DFT results

[DD-RSH-CAM] α-MoTe₂, Znᵢ (remark: a lower state may be missing; a less sure level; this method missed its lab check): transition level above valence band (+2/+1) = 0.44 eV, transition level below conduction band (+2/+1) = 0.70 eV, transition level above valence band (+1/0) = 0.70 eV, transition level below conduction band (+1/0) = 0.44 eV
[harmonic transition-state theory on r2SCAN+rVV10//rev-vdW-DF2] on Ni(111), the step SiH₃OC(CH₃)(CHC(CH₃)(O))(a) → acac(a) + SiH₃(a), acac: acetylacetonate (remark: the same calculation in rev-vdW-DF2 missed its lab check on barriers; a lower, chelated state may have been missed; the path may rise further; it probably has a faster way to split; only an estimate, as no saddle converged): log10 of the forward rate constant in s⁻¹ (200 °C) = 11.0, log10 of the forward rate constant in s⁻¹ (300 °C) = 11.1, log10 of the forward rate constant in s⁻¹ (400 °C) = 11.2
[HSE06] Bi_ad on free-standing ML 2H-MoS₂ (remark: lacks dispersion, which matters here; such sites, shapes and spins missed their lab check): distance from the Bi atom to its nearest neighbour, S (charge 0) = 3.79 Å, height of the Bi atom above the sheet's outer atomic plane (charge 0) = 3.32 Å, Bader charge of the Bi atom (charge 0) = 0.09 e
[CCSD(T)//ωB97X-D3(BJ)] gas-phase reaction of AlH(CH₃)₂ with SiH₃N(CH₃)₂ to give AlH(N(CH₃)₂)(CH₃) and SiH₃CH₃ (remark: not checked against measurements): reaction enthalpy at 298 K = -52.3 kJ/mol
[r2SCAN] silicon dangling bond with two Si neighbors and one O neighbor, near the interface of a HfO₂/SiO₂ bilayer on Si(001), 0.6 Å into the Si from interface 1, the upper (001) face of Si against SiO2, total charge 0, reaction: Si• + NH3 → Si-NH2 + H (remark: one path at one site in one model; the bonds that change differ from those named; the released atom ends up bonded, not free; may include a change elsewhere in the stack; not checked against measurements): energy of the transition state relative to the neutral dangling bond alone and NH3 in the gas = 0.40 eV
[RPBE//rev-vdW-DF2] reaction HfCp(NH)* → HfCpN* + H* on Hf/N-terminated HfN(100) (remark: this method puts whole depositions too far uphill; the program warned about an electronic state): reaction energy (each species adsorbed separately) = 0.43 eV
[HSE06-D3(BJ)//r2SCAN+rVV10] amorphous WO₃ slab with a surface OH density of 4.1 per nm², modeling the native oxide on tungsten, reaction O-H* + MoCp2H2 → O-MoH2(C5H5)* + CpH (MoCp2H2 = bis(cyclopentadienyl)dihydridomolybdenum), 1.46 nm² cell (remark: not checked against measurements; one patch of a glass that a learned potential made): reaction energy (from the separated reactants to the adsorbed products) = -0.78 eV, reaction energy (from the separated reactants to the separated products) = 0.61 eV, desorption energy of the gaseous product = 1.39 eV
[ωB97M-V//ωB97X-D3(BJ)] the gas-phase dissociation Rh(CO)(PF3) → Rh(CO) + PF3 (remark: not checked against measurements): bond dissociation energy at 0 K = 1.33 eV
[r2SCAN+rVV10] clean TiN(100), reaction BuCCH → C6H9* + H* (by C-H scission, on the surface's metal atoms; BuCCH = 1-hexyne), 1.16 nm² cell (remark: this method missed its lab check on barriers): activation barrier (from the adsorbed state) = 1.18 eV, transition-state energy (relative to the separated reactants) = 0.00 eV
[rev-vdW-DF2] α-cristobalite SiO₂(101) surface with 4.9 single silanol groups per nm², band of the torsion of OH bonded to Si (2 modes per cell) at the reacting site before the step Hf-O-H* + ZrCl4 → Hf-O-ZrCl3* + HCl (earlier: HfCl4 binds at O-H and loses Cl as HCl, then H2O replaces the grafted group's Cl with OH, releasing HCl (three times)), 1.6 nm² cell (remark: such values missed their lab check in r2SCAN+rVV10): harmonic wavenumber (intensity-weighted mean) = 807 cm-1
[HSE06] a-InGaZnO₄ + 1 H2O (incorporated molecularly or as 2 OH), at a site beside a void where it rests at charge 0 as two hydroxyls, with O bonded to Ga at 1.96 Å, Zn at 2.12 Å, In at 2.40 Å, and O bonded to Ga at 1.98 Å, Zn at 1.99 Å (remark: a learned potential made the glass; not checked against measurements, and a related check on crystals missed; one site in one model): energy as two hydroxyls less that as the whole molecule = -0.46 eV
[ωB97X-D3(BJ)] reactant-complex minimum on the gas-phase potential energy surface for HN(CH₃)₂ + cyclo[OSiH₂OSiH₂OSiH₂OSiH₂] → CH₃N(CH₃)SiH₂OSiH₂OSiH₂OSiH₂OH, singlet; second reactant: a molecular model of a siloxane ring of four Si; surface modeled: silica: Si-N distance (bond that the reaction forms) = 2.20 Å, Si-N Mayer bond order (bond that the reaction forms) = 0.39
[DLPNO-CCSD(T)/CBS//B3LYP-D4 plus ωB97M-V/SMD solvation] process HF + SiF(OH)(OSiH₃)₂ → SiH₃(OH) + SiF₂(OH)(OSiH₃) in the aqueous phase, undissociated molecules at 1 mol/L in pure water, no explicit solvent (remark: checked against only a few measurements; the continuum hydrates HF too weakly): Gibbs energy of reaction at 25 °C = -21.5 kJ/mol
[r2SCAN] amorphous In-Ga-Zn oxide (In:Ga:Zn = 2:2:1), Ga atom (bonded to 4 O at 1.83 to 1.93 Å), defect-free, quenched sample 8 (remark: such values missed their lab check; a learned potential made the glass): quadrupole coupling C_Q of ⁷¹Ga = 12.1 MHz, field-gradient asymmetry η = 0.31
[ωB97M-V//ωB97X-D3(BJ)] gaseous MoHCl4⁻, triplet, anion of: tetrachlorohydridomolybdenum (remark: the singlet is spin-contaminated, so the true gap is probably about twice this): electronic energy of the singlet relative to the triplet = 0.36 eV
[RPBE] interstitial N at the Σ3 (112)[1-10] symmetric tilt grain boundary in L12 Al3Sc, one solute atom per 1.64 nm² (remark: not checked against measurements): segregation energy from an interstitial site in bulk Al3Sc (negative if bound) (most stable site) = -0.84 eV
[binary-encounter-Bethe (BEB) theory on Hartree-Fock orbitals with an ωB97M-V threshold] gaseous AsH(OH), name: hydrido(hydroxo)arsenic (remark: not checked against measurements): electron-impact ionization rate coefficient (Maxwellian electrons, kT = 2 eV) = 2.9e-16 m³/s, electron-impact ionization rate coefficient (Maxwellian electrons, kT = 3 eV) = 1.9e-15 m³/s, electron-impact ionization rate coefficient (Maxwellian electrons, kT = 5 eV) = 1e-14 m³/s, electron-impact ionization rate coefficient (Maxwellian electrons, kT = 10 eV) = 4.6e-14 m³/s
[r2SCAN] N on O's site in amorphous Ga-Zn oxide (Ga:Zn = 2:1), at an O site originally bonded to Ga at 1.84 Å, Ga at 1.86 Å, Ga at 1.87 Å, Fermi level at the conduction band minimum, against ½N2 and ½O2 (remark: a learned potential made the glass; not checked against measurements, and a related check on crystals missed; a single hole may be bound too weakly; one site in one model): formation energy (charge 0) = 4.51 eV
[PBE0-D3(BJ)] gaseous Nb(tBu)Cl4: dipole moment = 3.17 D, HOMO energy = -7.96 eV, computed HOMO-LUMO gap = 4.28 eV, zero-point energy = 331.3 kJ/mol, standard entropy at 298 K = 492 J/(mol K), harmonic wavenumber of the strongest infrared band = 402 cm-1
[r2SCAN+rVV10] rutile TiO₂ with 2 Ti replaced by Al and 1 oxygen vacancy in a supercell of 8 formula units, lowest arrangement found, (101) film at +1% biaxial strain, space group P1 (remark: not checked against measurements): strain energy relative to the stress-free cell = 6.5 meV per formula unit, mean in-plane stress (positive if tensile) = 3.2 GPa
[r2SCAN] amorphous In-Ga-Zn-O (In:Ga:Zn = 2:1:1), In atom (bonded to 5 O; 3.34 Å from the defect) at interstitial H (charge -1; as H on metal; nearest metals Ga at 1.6 Å, Zn at 2.4 Å, In at 2.7 Å, In at 3.3 Å and In at 3.3 Å) (remark: not checked against measurements; a learned potential made the glass; usually not the lowest form at this charge; without the cell's charged background, about 0.2 eV higher per unit of positive charge; with the core hole its sign may differ): initial-state In 1s binding-energy shift (relative to its element's mean in the defect-free film) = -0.12 eV, initial-state In 1s binding-energy shift (relative to the same atom without the defect) = -0.06 eV
[CCSD(T)//ωB97X-D3(BJ)] gas-phase DEA pathway of Pt(CO)₂(PH₃) with Pt(CO)(PH₃)⁻ as the ionic fragment and CO as the neutral fragment (remark: not checked against measurements): thermochemical threshold energy at 0 K = 0.73 eV
[LDA] wurtzite-structure AlN containing 8.33 at.% calcium and 8.33 at.% titanium relative to total cations, (0001) film at -1% biaxial strain, one quasi-random Al40Ca4Ti4N48 cell, single domain (remark: not checked against measurements): piezoelectric constant e33 = 1.62 C/m², piezoelectric constant e31 = -0.66 C/m², piezoelectric constant e15 = -0.43 C/m², piezoelectric constant e31,f of a clamped film = -1.32 C/m²
[harmonic transition-state theory on RPBE//rev-vdW-DF2] the reaction Ir(acac)3* + H* → Ir(acac)2* + Hacac* on Ir(211), Hacac: acetylacetone (enol), acac: acetylacetonate (remark: the path may rise further; only an estimate, as no saddle converged): log10 of the forward rate constant in s⁻¹ (200 °C, per site at unit coverages) = -12.1, log10 of the forward rate constant in s⁻¹ (300 °C, per site at unit coverages) = -7.5, log10 of the forward rate constant in s⁻¹ (400 °C, per site at unit coverages) = -4.3, log10 of the backward rate constant in s⁻¹ (300 °C, per site at unit coverages) = -23.6
[ωB97X-D3(BJ)] gaseous MgH(OH), name: hydrido(hydroxo)magnesium: Mg-H distance (center to ligand) = 1.690 Å, Mg-O distance = 1.766 Å, H-Mg-O angle = 180 degrees
[r2SCAN + defect scattering theory] Al₂Y in No. 227 (remark: not checked against measurements; this defect holds the excess only above a site fraction of about 1e-12 at 400 °C): residual resistivity per at.% of excess Y (dilute limit, with Y on Al's site as the compensating defect) = 52.0 μΩ cm
[ωB97M-V//ωB97X-D3(BJ)] the gas-phase dissociative electron attachment e⁻ + GaMe2(O2CH) → GaMe(O2CH) + CH3⁻ (remark: not checked against measurements): thermochemical threshold energy at 0 K = 3.29 eV
[LAK on r2SCAN geometries] InP:Ge (F-43m, [Ge] = 1.2×10²¹ cm⁻³, 6.25% of the P sublattice), periodic array of neutral dopants, at the undoped r2SCAN+rVV10 lattice, no spin-orbit coupling (remark: not checked against measurements): spectral weight kept by the unfolded band (at the Fermi surface) = 58 %, share of the band on Ge (at the Fermi surface) = 17 %, share of the band on the replaced atom before doping (at the Fermi surface) = 4.6 %
[rev-vdW-DF2] reaction Al(iPr-amd)(CH3)2* → Al(iPr-amd)(CH3)* + CH3* on Al/Co-terminated CoAl(110), iPr-amd: N,N'-diisopropylacetamidinate (remark: this method missed its lab check): activation barrier from the adsorbed reactant = 0.00 eV, energy of the transition state relative to the gas-phase reactant = -1.36 eV
[DLPNO-CCSD(T)/CBS//B3LYP-D4 plus ωB97M-V/SMD solvation] silicon–hydrogen bond hydrolysis by liquid water for silicon modeled as a Si(SiH₃)F₂-H cluster, 3 further explicit waters, in pure water, associative path (remark: this method missed its lab check; the change with temperature is unreliable): log10 of the Eyring rate per bond in s⁻¹ (80 °C, in pure water) = 0.5, log10 of the Eyring rate per bond in s⁻¹ (160 °C, in pure water) = 1.4
[RPBE on rescaled r2SCAN geometries] Mo in No. 229, self-supporting film (orientation (100), thickness 1.42 nm), 9 atomic layers, 300 K, current along [011] (remark: not checked against measurements): ballistic conductance per width = 17.3 G₀/nm, ballistic conductance per cross-sectional area = 0.937 ×10¹⁵ S/m², ratio to the bulk's ballistic conductance per area = 0.802, ratio to the bulk's conductivity (at the same constant relaxation time) = 0.427
[DD-RSH-CAM] wurtzite CdS, Zn(Cd) (remark: a charge may not be stable): transition level above valence band (+2/0) = 0.16 eV, transition level below conduction band (+2/0) = 2.65 eV